Calculated properties

Crystal, Case, Theory, Remark, Result
amorphous-phase InGaZnO4, "O atom (bonded to 1 In, 1 Ga and 1 Zn; 3.92 Å from the defect) at interstitial H (charge -1; as H on metal; nearest metals Ga at 1.6 Å, Zn at 2.9 Å, Ga at 3.2 Å, In at 3.2 Å and Ga at 3.3 Å)", HSE06 on r2SCAN geometries, such values missed their lab check; a learned potential made the glass; usually not the lowest form at this charge, quadrupole coupling C_Q of ¹⁷O 5.32 MHz
gaseous Mo(PF3)4⁻, anion of: tetrakis(trifluorophosphine)molybdenum, ωB97M-V//ωB97X-D3(BJ), -, ground-state spin multiplicity 2